Calculated properties

Task: estimate the transition-state theory on HSE06-D3(BJ)//r2SCAN+rVV10 result for MoOCl4 adsorbed on a full inhibitor layer of butylphosphonic acid (bound by BuPO3H2 + OH* → PC4H10O3* + H2O; 3.4 per nm²) on a-SiO2 (4.1 OH/nm²) (1.45 nm² slab cell, gas phase at 10 Pa) (remark: not checked against measurements; one patch of a glass that a learned potential made; the slab has a lower form; with estimated vibrations).
Answer: log10(equilibrium coverage) of the molecularly adsorbed species at 400 °C, as a fraction of sites and with reactions neglected -7.2

Q: What does hybrid DFT (HSE06) give for Te on O's site in β-Ga2O3 in C2/m (on the O site with 3 Ga neighbours at a mean 1.91 Å, net spin 1 μB at charge +1 and 0 μB at charge 0) (remark: one charge is never the lowest (negative U); the host also self-traps holes; such barriers missed their lab check, and real ones can be far lower)?
A: The hole capture barrier from Marcus theory (initial charge state 0) is 0.29 eV.

Q: What does LAK on r2SCAN geometries give for a Zn atom (bonded to 4 O; 2.98 Å from the defect) at an O vacancy holding two H (charge +2; as one H on metal and a hydroxyl; the missing O was bonded to 1 In and 2 Ga; nearest metals Ga at 1.7 Å, In at 2.2 Å, Ga at 2.5 Å, Zn at 3.0 Å and Ga at 3.5 Å) in low-density a-InGaZnO4 model with ρ = 5.53 g·cm⁻³ (remark: such values missed their lab check; a learned potential made the glass)?
A: The nuclear quadrupole coupling constant C_Q of ⁶⁷Zn is -14.6 MHz.

Q: What does HSE06 on r2SCAN geometries give for an O atom (bonded to 3 In and 1 Zn at 1.98 to 2.25 Å) in non-crystalline In–Ga–Zn oxide with [In]:[Ga]:[Zn] = 2:1:3 (non-defective cell, melt-quench realization 1) (remark: such values missed their lab check; a learned potential made the glass)?
A: The ¹⁷O NMR quadrupolar coupling parameter C_Q is 3.18 MHz.

Q: What does transition-state theory on HSE06-D3(BJ)//r2SCAN+rVV10 give for the reaction O-H* + RuO4 → O-RuO3(OH)* on amorphous TiO2 with 4.1 OH per nm² (1.46 nm² cell, gas at 10 Pa) (remark: r2SCAN+rVV10 missed its lab check on sticking probabilities; its electronic state is in doubt; one patch of a glass that a learned potential made)?
A: The lg(k_rev/s⁻¹), T = 250 °C is 8.7.

Q: What does RPBE//r2SCAN+rVV10 give for the reaction Al* + 3 F* + NH3(g) → Al vacancy + AlF3(NH3)(g) at a top Al atom (originally bonded to 5 F) on surface site with coordination number 5 on α-AlF3(01-12) (1.92 nm² supercell) (remark: not checked against measurements)?
A: The total reaction energy per atom removed is 1.74 eV.

Q: What does r2SCAN+rVV10 give for H_{N} in h-boron nitride?
A: The d_min(H–B), q = +2 is 1.43 Å, the Δr(H) from the lattice site, q = +2 is 0.24 Å, the d_min(H–B), q = 0 is 1.19 Å, the Δr(H) from the lattice site, q = 0 is 1.46 Å, the d_min(H–B), q = -1 is 1.18 Å and the Δr(H) from the lattice site, q = -1 is 1.54 Å.

Task: estimate the DFT-LDA result for polar o-ZrO2 with 6.25% of the cations replaced by Ti ((001) film, +1% epitaxial strain, one Zr30Ti2O64 SQS supercell) (remark: not checked against measurements).
Answer: a-axis lattice parameter 5.253 Å, unit-cell dimension along the b axis 5.045 Å and cell length c 4.983 Å

Task: estimate the ωB97M-V//ωB97X-D3(BJ) result for GaBrI⁺ → GaBr⁺ + I (gas phase) (remark: not checked against measurements).
Answer: dissociation energy (T = 0 K) 2.80 eV

Q: What does DFT (PBEsol) give for molybdenum vacancy hopping in bcc molybdenum (path: a nearest-neighbour hop) (remark: this method missed its lab check)?
A: The lowest principal value of the elastic dipole difference, saddle point minus orientation-averaged ground state (positive = expansive) is -4.7 eV, the intermediate principal value of the saddle-point elastic dipole tensor relative to the orientation-averaged ground state (positive = expansive) is 2.2 eV and the largest eigenvalue of ΔP_ij = P_ij(saddle) − ⟨P_ij(ground state)⟩ averaged over orientations (positive for lattice expansion) is 2.2 eV.

Task: estimate the r2SCAN on r2SCAN+rVV10 geometries result for a C atom (bonded to N and 3 C; C-N 1.49 Å, C-C 1.53 Å) of intact adsorbed SiH2(NHtBu)2 on adsorbate-free CoSi2(111) cut to expose an intact Si-Co-Si sandwich layer (surface concentration Γ = 0.91 nm⁻²) (remark: at best metastable, as a reacted form is lower; the hole is probably overscreened in this small cell).
Answer: Bader charge on C in the core-hole state, including the charge of the hole -0.68 e and Bader electron gain ΔN of the adsorbate in response to core ionization (overestimates the transferred charge) 0.32

Q: What does PBE0-D3(BJ) on r2SCAN+rVV10 geometries give for the reaction Si-O + HF → Si-F + H-O of one molecule with one Si-O bond in amorphous SiO_x network with stoichiometry x = 1.5 (represented by Si44O66) (single site selected for low E_TS, d(Si–O) = 1.65 Å, θ(Si–O–Si) = 136°, attacked Si bonded to 3 O + 1 Si, leaving O to 2 Si) (remark: the glass is a bond-switching model)?
A: The calculated zone-center band gap of the bare supercell before adding the molecule is 4.65 eV, the calculated Γ–Γ gap of the periodic cell at the reactant-complex geometry is 4.64 eV and the calculated band gap E_g of the simulation cell (Γ point, product) is 4.66 eV.

Q: What does PBEsol on r2SCAN geometries give for a single K atom inserted into an amorphous SiCN:H network with 39 at.% H (q = +1 e, Fermi level in mid-gap, arithmetic mean over the global-minimum sites of the cells) (remark: not checked against measurements; the glass is a bond-switching model; the glass settled further in some cells)?
A: The formation energy in the K-rich limit (bulk K reference) is -0.70 eV and the solution energy relative to a free potassium atom is -1.62 eV.

Task: estimate the LAK on r2SCAN geometries result for an O atom (bonded to 4 In; 3.69 Å from the defect) at interstitial H (charge -1; as H on metal; nearest metals In at 1.8 Å, In at 2.0 Å, In at 2.2 Å, In at 3.0 Å and In at 3.4 Å) in glassy In2O3 (remark: such values missed their lab check; a learned potential made the glass; usually not the lowest form at this charge; includes a lasting rearrangement of the glass).
Answer: ¹⁷O NMR quadrupolar coupling parameter C_Q 1.33 MHz

Q: What does rev-vdW-DF2 give for the reaction SiBr2* → SiBr* + Br* on Si-terminated C54-TiSi2(111) precovered with 17.6 Si per nm² (1.36 nm² cell) (remark: not checked against measurements; the surface itself rearranges; the layer rearranges into a lower form than its reference; the layer has a lower arrangement that the search missed; the search may have missed a lower arrangement of the layer)?
A: The ΔE_rxn (species adsorbed separately) is -0.40 eV.

Task: estimate the DLPNO-CCSD(T)/CBS//B3LYP-D4 plus ωB97M-V/SMD solvation result for the cleavage of the Si–O bond by aqueous OH⁻ in the Si(OH)3-OSi(OH)3 cluster model of SiO2 (with 2 extra explicit water molecules and 1 M etchant, via an associative route) (remark: this method missed its lab check).
Answer: free energy of activation ΔG_act (25 °C, max. rise from reactants or any prior minimum) 47.8 kJ/mol and common logarithm of the transition-state theory (TST) rate per bond per second in 1 molar etchant at 25 °C 4.4